First-principles data

Within HSE06, Cl substituting for Te (site 2 of 2) in Zn4S3Te (R3m) (1 in 6) is found to have a substitution energy of 0.54 eV.
A Sb_Sn center in CuSn2 intermetallic (Fm-3m, #225) (site fraction 1/16) was studied in HSE06 (remark: doubtful), where its substitution energy equals 0.05 eV.
A Pd_Mo center (site 1 of 2) in δ-MoN (P6_3mc, #186) (site fraction 1/16) was studied in PBEsol (remark: doubtful: a reported test of magnetic order or of stability may not show what is said of it), where its substitution energy equals 3.30 eV.
Within PBEsol, In substituting for Ge in kesterite Cu2ZnGeS4 (I-4) (1 in 4) is found to have a substitution energy of -0.05 eV.
Within PBEsol, a Cd_Bi center in Zr6PdBi2 intermetallic (P31m, #157) (site fraction 1/6) is found to have a substitution energy of 1.35 eV.
A Cd_Ga center (site 3 of 4) in indium gallium phosphide InGa2P3 (P3m1, #156) (site fraction 1/12) was studied in BLYP (remark: doubtful: it includes the strain energy of another functional's geometry), where its substitution energy equals 0.99 eV.
Within r²SCAN, a H_N center (site 2 of 3) in niobium vanadium nitride Nb4VN5 (P-6m2, #187) (site fraction 1/20) is found to have a substitution energy of 4.71 eV.
Within r2SCAN+SOC, a Ge_Ga center (10-fold site) in BaZn2Ga6 intermetallic (P4/mmm, #123) (site fraction 1/24) (remark: doubtful: it includes the strain energy of another functional's geometry) is found to have a substitution energy of 0.45 eV.
Within PBEsol, a W_Nb center in strontium niobium oxide Sr3Nb4O12 (Im-3, #204) (site fraction 1/8) is found to have a substitution energy of 2.01 eV.
A Ti_Hf center in HfNiAl5 intermetallic (P4/mmm, #123) (site fraction 1/4) was studied in LDA (remark: doubtful: it includes the strain energy of another functional's geometry), where its substitution energy equals 0.09 eV.
A Hg_Au center in Au3Ag3Al2 intermetallic (P-62m, #189) (site fraction 1/9) was studied in r2SCAN-L (remark: doubtful: it includes the strain energy of another functional's geometry), where its substitution energy equals 1.14 eV.
Bi substituting for Ta in wolframite-type GaTaO4 (P2/c) (1 in 8) was studied in LDA (remark: doubtful: it includes the strain energy of another functional's geometry), where its substitution energy equals 8.64 eV.
Within MS2, an I_Br center in rocksalt RbBr (site fraction 1/16) (remark: doubtful: it includes the strain energy of another functional's geometry) is found to have a substitution energy of 0.54 eV.
Within LDA, a Mo_Mn center in TaMnCo2 intermetallic (Fm-3m, #225) (site fraction 1/8) (remark: doubtful: it includes the strain energy of another functional's geometry) is found to have a substitution energy of 0.79 eV.
As substituting for Se in Ge2SSe (P3m1) (1 in 9) was studied in rVV10, where its substitution energy equals 0.82 eV.
Within PBEsol, an As_Te center (site 1 of 3) in Sc4STe5 (P-1, #2) (site fraction 1/15) is found to have a substitution energy of 0.74 eV.
Within LAK, a Pd_Sn center in kesterite Cu2ZnSnSe4 (I-4, #82) (site fraction 1/4) (remark: doubtful: it includes the strain energy of another functional's geometry) is found to have a substitution energy of 1.34 eV.
Within PBEsol, Ir substituting for Mg in rock-salt MgSe (Fm-3m) (1 in 16) (remark: doubtful) is found to have a substitution energy of 4.20 eV.
A Br_Se center (site 1 of 4) in 6R-TaSe2 (site fraction 1/16) was studied in MACE-MPA-0 (machine-learned potential) (remark: doubtful: it includes the strain energy of another functional's geometry), where its substitution energy equals -0.52 eV.
Within PBEsol, Mn substituting for W in scheelite-type BaWO4 (I41/a) (1 in 4) is found to have a substitution energy of 3.80 eV.
Within r2SCAN+SOC, a Ge_Si center in Sc2SiS (Cmcm, #63) (site fraction 1/8) (remark: doubtful: it includes the strain energy of another functional's geometry) is found to have a substitution energy of 0.00 eV.
Within PET-OMAD-S (machine-learned potential), a Ba_Sr center (3-fold site) in Sr5Pd2In intermetallic (Fmmm, #69) (site fraction 1/20) is found to have a substitution energy of 0.13 eV.
An O_C center in La3Rh2C2N3 (I4/mmm, #139) (site fraction 1/10) was studied in r²SCAN, where its substitution energy equals -0.42 eV.
A Nb_Pd center in L12 PdCu3 (site fraction 1/8) was studied in LDA (remark: doubtful: it includes the strain energy of another functional's geometry), where its substitution energy equals 1.44 eV.
Within r2SCAN+SOC, Ti substituting for V (site 2 of 2) in V2WMoSi8 (P2/m) (1 in 4) is found to have a substitution energy of 0.16 eV.
A Pb_Sn center (5-fold site) in Ba2Pd4Sn3Bi intermetallic (C222, #21) (site fraction 1/9) was studied in PET-OMat-S (machine-learned potential), where its substitution energy equals 0.52 eV.
A Zn_In center in ScZrIn intermetallic (P6_3/mmc, #194) (site fraction 1/12) was studied in HSE06 (remark: doubtful: the cells may differ in a second way, such as a distortion that only some of them made, so their differences needn't come from the stated change), where its substitution energy equals 0.44 eV.
A Ge_Ga center (site 3 of 5) in Ga5Al3N7P (P3m1, #156) (site fraction 1/15) was studied in r²SCAN, where its substitution energy equals 2.82 eV.
Within r2SCAN+SOC, a Sn_Ga center in MAX-phase Nb2GaC (site fraction 1/8) is found to have a substitution energy of 0.48 eV.
Within HSE06, a Sb_Bi center in sodium bismuth zirconium oxide NaBiZr2O6 (R3, #146) (site fraction 1/4) is found to have a substitution energy of 0.04 eV.
Within MACE-MPA-0 (machine-learned potential), a Mo_Fe center in iron cobalt aluminum carbide FeCo2AlC (P2/m, #10) (site fraction 1/6) is found to have a substitution energy of 0.92 eV.
Within SG4, H substituting for Li in ferroelectric LiNbO3 (R3c) (1 in 14) is found to have a substitution energy of 2.19 eV.